First-principles data

r2SCAN meta-GGA predicts that Ba$_3$Zn$_2$As$_2$O$_2$ (space group R$\bar{3}$m) has a calculated Kane energy parameter of the lowest vertical band-to-band transition of 0.00 eV and a calculated absorption onset relative to the band gap of 0.98 eV.